First-principles data

tetragonal TaAgGe$_2$ [P4/nmm, #129]; r2SCAN; phonon-limited resistivity at 300 K: 51.2 μΩ cm